{"compound": "boundary diffusion of Mo along the commensurate (coincidence) Ir(111)/3C-SiC(111) interface, Si termination", "system": "4:3 coincidence cell, rotation angle 30°, SiC strained by 1.9% and 1.9%", "method": "r²SCAN", "remark": "this method missed its lab check; an idealized interface", "segregation energy from the energetically most favorable site in bulk iridium (negative if exothermic) [eV]": -0.04}
{"compound": "H diffusion along the coincidence interface of Ir(111) with two sheets of graphene", "system": "coincidence lattice of 13:16 surface meshes, azimuthal rotation 13.9°, graphene strained by -0.5% and -0.5%", "method": "r2SCAN+rVV10", "remark": "the same calculation in r2SCAN missed its lab check; an idealized interface", "segregation energy from the energetically most favorable site in bulk iridium (negative if exothermic) [eV]": -1.47}
{"compound": "W hopping along the Ir/TiN coincidence interface (Ir(111) ∥ TiN(111), Ti-terminated)", "system": "16:13 coincidence cell, rotation angle 13.9°, TiN strained by 0.8% and 0.8%", "method": "r²SCAN", "remark": "this method missed its lab check; an idealized interface; metastable, as the host can rebuild around the defect", "segregation energy from the energetically most favorable site in bulk iridium (negative if exothermic) [eV]": 0.25}
{"compound": "Ti at the symmetric Σ9 (114)[1-10] tilt GB in Ir (fcc)", "system": "number of solute atoms per unit GB area = 0.8 nm⁻²", "method": "PBEsol", "remark": "the same calculation in r2SCAN missed its lab check; a lower structure may exist", "segregation energy at the most favorable segregation site, referenced to the lowest-energy bulk Ir site (negative means segregation is favorable) [eV]": -0.44}